Calculated properties

Compound & Case & Functional & Result \\
\hline
encounter complex in the gas-phase protolytic reaction of WCl$_2$F$_3$ with HF yielding WClF$_4$ and HCl & spin doublet & ωB97X-D3(BJ) & length of the W–Cl bond that is cleaved in the reaction 2.34 Å; Mayer bond order of the reaction's scissile W–Cl bond 0.97; length of the H–F bond that is cleaved in the reaction 0.95 Å; Mayer bond order of the reaction's scissile H–F bond 0.89; W–F separation for the bond created by the reaction 2.34 Å; Mayer bond order (MBO) of the W–F bond created during the reaction 0.23 \\
encounter complex in the gas-phase protolytic reaction of WO$_2$Cl$_2$ with CH$_3$SH yielding WO$_2$(CH$_3$S)Cl and HCl & 2S+1 = 1 & ωB97X-D3(BJ) & length of the W–Cl bond that is cleaved in the reaction 2.34 Å; Mayer bond order of the reaction's scissile W–Cl bond 0.93; length of the H–S bond that is cleaved in the reaction 1.34 Å; Mayer bond order of the reaction's scissile H–S bond 0.95; W–S separation for the bond created by the reaction 2.60 Å; Mayer bond order (MBO) of the W–S bond created during the reaction 0.51 \\